DFT results

SrCuSn2, (001) film, about 9 Å thick, with Pb for the outermost Sn by r2SCAN -> density of electronic states g(E) within roughly 0.2 eV on either side of the Fermi level 0.419 states/eV per atom
CoNi3 (R-3m, no. 166), (10-10) facet, 6.4 Å film by PBEsol -> surface energy σ 2.77 J m-2